Calculated properties

We ran DFT-PBEsol on ordered Ta0.5Nb0.5MoCo4 in P3m1 and found that its cell volume per atom is 12 Å³ per atom.
When Sn2GeSi in Pmm2 (+1.5% biaxial strain in the (001) plane) is calculated with PET-OMat-S (machine-learned potential), the cell volume per atom is 29 Å³ per atom.